Calculated properties

Within HSE06, Na2CdZrO4 (space group No. 13) is found to have a calculated minimum direct band gap of 4.33 eV, a density ρ of 5.11 g/cm^3 and a decomposition energy (negative if stable) of 22 meV atom⁻¹.